Ni(CO)₄/Si-terminated NiSi₂(111) with an Ni precoverage of 15.6 nm⁻², 1.15 nm² of surface per periodic cell; optB88-vdW//rev-vdW-DF2 (remark: the same calculation in rev-vdW-DF2 missed its lab check on clean surfaces; an adsorbed state may be short-lived; it may split as it lands); adsorption energy (negative if bound) -1.14 eV
H₂ on clean hexagonal La₂O₃(0001), undissociated, 0.83 molecules/nm²; ωB97M-V//r2SCAN+rVV10; adsorption energy (negative if bound) -0.11 eV